an intermediate of the gas-phase ligand exchange Hf(N(CH3)2)3Cp + AlH3 → HfH(N(CH3)2)3 + AlH2Cp (singlet, with both the old and the new bonds) was studied in ωB97X-D3(BJ), where its Hf-C internuclear distance for the bond broken in going from reactants to products equals 2.56 Å, its Mayer bond index of the Hf-C bond that the reaction cleaves equals 0.79, its Al-H internuclear distance for the bond broken in going from reactants to products equals 1.62 Å, its Mayer bond index of the Al-H bond that the reaction cleaves equals 0.58, its Hf–H distance (bond formed in the reaction) equals 2.08 Å and its bond order (Mayer) of the Hf–H bond formed on going from reactants to products equals 0.35.